* amorphous oxide with a metal composition of In:Ga:Zn = 1:1:2, Zn atom (bonded to 4 O; 3.91 Å from the defect) at an O vacancy holding one H (charge +1; as H on metal; the missing O was bonded to 1 In, 1 Ga and 2 Zn; nearest metals Zn at 1.6 Å, In at 2.0 Å, Ga at 2.5 Å, Zn at 3.1 Å and Zn at 3.3 Å): DFT-r2SCAN (remark: such values missed their lab check; a learned potential made the glass; includes a lasting rearrangement of the glass) quadrupole coupling C_Q of ⁶⁷Zn -12.4 MHz, field-gradient asymmetry η 0.31
* amorphous Ga-Zn oxide (Ga:Zn = 1:5), Zn atom (bonded to 4 O at 1.91 to 2.04 Å), defect-free, quenched sample 2: r2SCAN with semicore states (remark: such values missed their lab check; a learned potential made the glass) quadrupole coupling C_Q of ⁶⁷Zn 24.0 MHz
* a-In-Zn-O (cation ratio In:Zn = 1:3), Zn atom (neighbours O at 1.89, 1.90 and 2.33 Å; H at 1.66 Å; nearest metal Zn at 2.60 Å; 1.66 Å from the defect) at an O vacancy holding one H (charge -1; as H on metal; the missing O was bonded to 1 In and 3 Zn; nearest metals Zn at 1.9 Å, Zn at 2.0 Å, Zn at 2.1 Å, In at 2.1 Å and Zn at 3.0 Å): HSE06 on r2SCAN geometries (remark: such values missed their lab check; a learned potential made the glass; it may ionize in a larger cell; metals trap two of the electrons, and in HSE06 such forms are almost never as stable as charge +1) quadrupole coupling C_Q of ⁶⁷Zn 34.9 MHz, field-gradient asymmetry η 0.65
* InGaZnO₄ (amorphous), Zn atom (bonded to 5 O; 2.84 Å from the defect) at interstitial H (charge -1; as H on metal; nearest metals Zn at 1.6 Å, In at 2.1 Å, Zn at 2.8 Å, In at 3.0 Å and Ga at 3.3 Å): DFT-r2SCAN (remark: such values missed their lab check; a learned potential made the glass; usually not the lowest form at this charge) quadrupole coupling C_Q of ⁶⁷Zn 20.9 MHz, field-gradient asymmetry η 0.44
* amorphous oxide with a metal composition of In:Ga:Zn = 5:1:6, Zn atom (bonded to 5 O; 3.93 Å from the defect) at interstitial H (charge -1; as a hydroxyl; nearest metals Zn at 2.4 Å, Ga at 2.5 Å, Zn at 2.6 Å, In at 2.8 Å and In at 3.0 Å): LAK on r2SCAN geometries (remark: such values missed their lab check; a learned potential made the glass; it may ionize in a larger cell; metals trap two of the electrons, and in HSE06 such forms are almost never as stable as charge +1) quadrupole coupling C_Q of ⁶⁷Zn -14.4 MHz
* amorphous oxide with a metal composition of In:Ga:Zn = 1:1:4, Zn atom (bonded to 4 O at 1.88 to 2.08 Å) (the highest in coupling of 3 such), defect-free, quenched sample 2: LAK on r2SCAN geometries (remark: such values missed their lab check; a learned potential made the glass) quadrupole coupling C_Q of ⁶⁷Zn 22.7 MHz
* amorphous oxide with a metal composition of In:Ga:Zn = 4:2:3, Zn atom (bonded to 6 O; to 5 O without the defect; 3.64 Å from the defect) at an O vacancy (charge +2; the missing O was bonded to 2 In, 1 Ga and 1 Zn; nearest metals Ga at 2.0 Å, In at 2.1 Å, In at 2.5 Å, Zn at 2.6 Å and Zn at 3.2 Å): LAK on r2SCAN geometries (remark: such values missed their lab check; a learned potential made the glass; the sign means little, as η is near 1) quadrupole coupling C_Q of ⁶⁷Zn -10.9 MHz
* amorphous oxide with a metal composition of In:Ga:Zn = 3:1:2, Zn atom (bonded to 4 O at 1.94 to 2.02 Å), defect-free, quenched sample 5: r2SCAN with semicore states (remark: such values missed their lab check; a learned potential made the glass) quadrupole coupling C_Q of ⁶⁷Zn 25.2 MHz
* amorphous oxide with a metal composition of In:Ga:Zn = 2:2:1, Zn atom (bonded to 5 O; 2.50 Å from the defect) at interstitial H (charge +1; as a hydroxyl; nearest metals Ga at 2.3 Å, Ga at 2.3 Å, Zn at 2.4 Å, Zn at 2.5 Å and In at 2.6 Å): HSE06 on r2SCAN geometries (remark: such values missed their lab check; a learned potential made the glass; includes a lasting rearrangement of the glass) quadrupole coupling C_Q of ⁶⁷Zn -22.9 MHz
* a-In-Zn-O (cation ratio In:Zn = 1:2), Zn atom (bonded to 4 O; 3.58 Å from the defect) at interstitial H (charge +1; as a hydroxyl; nearest metals Zn at 2.5 Å, Zn at 2.6 Å, In at 2.6 Å, In at 2.6 Å and Zn at 2.8 Å): HSE06 on r2SCAN geometries (remark: such values missed their lab check; a learned potential made the glass) quadrupole coupling C_Q of ⁶⁷Zn 19.4 MHz
* amorphous oxide with a metal composition of In:Ga:Zn = 1:3:6, Zn atom (bonded to 4 O; 3.80 Å from the defect) at interstitial H (charge +1; as a hydroxyl; nearest metals Zn at 2.4 Å, Ga at 2.5 Å, Zn at 2.6 Å, Zn at 2.8 Å and Zn at 2.9 Å): HSE06 on r2SCAN geometries (remark: such values missed their lab check; a learned potential made the glass) quadrupole coupling C_Q of ⁶⁷Zn -16.1 MHz
* amorphous oxide with a metal composition of In:Ga:Zn = 1:2:1, Zn atom (bonded to 4 O; 2.35 Å from the defect) at interstitial H (charge -1; as a hydroxyl; nearest metals Ga at 2.3 Å, Zn at 2.3 Å, In at 2.6 Å, Ga at 2.8 Å and Ga at 3.0 Å): LAK on r2SCAN geometries (remark: such values missed their lab check; a learned potential made the glass; it may ionize in a larger cell; metals trap two of the electrons, and in HSE06 such forms are almost never as stable as charge +1) quadrupole coupling C_Q of ⁶⁷Zn -18.4 MHz
* amorphous oxide with a metal composition of In:Ga:Zn = 4:1:1, Zn atom (bonded to 4 O and 1 H; to 5 O without the defect; 2.19 Å from the defect) at an O vacancy holding one H (charge +1; as H on metal; the missing O was bonded to 2 In, 1 Ga and 1 Zn; nearest metals Ga at 2.0 Å, Zn at 2.2 Å, In at 2.4 Å, In at 2.6 Å and In at 2.8 Å): DFT-r2SCAN (remark: such values missed their lab check; a learned potential made the glass; the sign means little, as η is near 1) quadrupole coupling C_Q of ⁶⁷Zn 20.6 MHz, field-gradient asymmetry η 0.99
* a-In-Zn-O (cation ratio In:Zn = 1:5), Zn atom (bonded to 4 O at 1.91 to 2.14 Å), defect-free, quenched sample 1: HSE06 on r2SCAN geometries (remark: such values missed their lab check; a learned potential made the glass) quadrupole coupling C_Q of ⁶⁷Zn 24.5 MHz
* amorphous oxide with a metal composition of In:Ga:Zn = 2:1:2, Zn atom (bonded to 5 O at 1.90 to 2.29 Å), defect-free, quenched sample 4: r2SCAN with semicore states (remark: such values missed their lab check; a learned potential made the glass) quadrupole coupling C_Q of ⁶⁷Zn 16.1 MHz
* a-Ga-Zn-O (cation ratio Ga:Zn = 1:2), Zn atom (bonded to 3 O; to 4 O without the defect; 1.49 Å from the defect) at an O vacancy (charge 0; the missing O was bonded to 4 Zn; nearest metals Zn at 1.5 Å, Zn at 1.5 Å, Zn at 1.8 Å, Ga at 2.9 Å and Zn at 3.0 Å): HSE06 on r2SCAN geometries (remark: such values missed their lab check; a learned potential made the glass) quadrupole coupling C_Q of ⁶⁷Zn -7.9 MHz
* amorphous oxide with a metal composition of In:Ga:Zn = 5:1:3, Zn atom (bonded to 4 O at 1.92 to 1.99 Å), defect-free, quenched sample 1: DFT-r2SCAN (remark: such values missed their lab check; a learned potential made the glass) quadrupole coupling C_Q of ⁶⁷Zn -18.7 MHz, field-gradient asymmetry η 0.57
* amorphous oxide with a metal composition of In:Ga:Zn = 3:1:1, Zn atom (bonded to 5 O; 2.55 Å from the defect) at interstitial H (charge +1; as a hydroxyl; nearest metals Zn at 2.5 Å, In at 2.7 Å, Zn at 2.7 Å, In at 2.8 Å and Zn at 2.8 Å): HSE06 on r2SCAN geometries (remark: such values missed their lab check; a learned potential made the glass) quadrupole coupling C_Q of ⁶⁷Zn -11.6 MHz
* amorphous In-Zn oxide (In:Zn = 1:1), Zn atom (bonded to 4 O; 3.40 Å from the defect) at an O vacancy (charge +2; the missing O was bonded to 3 In and 2 Zn; nearest metals In at 2.0 Å, In at 2.4 Å, Zn at 2.5 Å, Zn at 2.7 Å and In at 2.7 Å): HSE06 on r2SCAN geometries (remark: such values missed their lab check; a learned potential made the glass) quadrupole coupling C_Q of ⁶⁷Zn 25.8 MHz
* amorphous oxide with a metal composition of In:Ga:Zn = 2:1:1, Zn atom (bonded to 5 O; 3.70 Å from the defect) at an O vacancy (charge 0; the missing O was bonded to 2 Ga and 1 Zn; nearest metals Zn at 1.5 Å, Ga at 1.6 Å, Ga at 2.3 Å, Ga at 2.5 Å and Ga at 3.4 Å): LAK on r2SCAN geometries (remark: such values missed their lab check; a learned potential made the glass) quadrupole coupling C_Q of ⁶⁷Zn -20.8 MHz
* amorphous oxide with a metal composition of In:Ga:Zn = 2:1:3, Zn atom (bonded to 5 O; to 4 O without the defect; 3.95 Å from the defect) at interstitial H (charge +1; as a hydroxyl; nearest metals Zn at 2.3 Å, Zn at 2.4 Å, Ga at 2.5 Å, In at 2.9 Å and In at 2.9 Å): LAK on r2SCAN geometries (remark: such values missed their lab check; a learned potential made the glass) quadrupole coupling C_Q of ⁶⁷Zn -9.7 MHz